DFT results

| Crystal | Space group | Functional | E_f [eV/atom] |
|---|---|---|---|
| Bi2 Mg2 O7 | C2/m | LAK | -1.54 |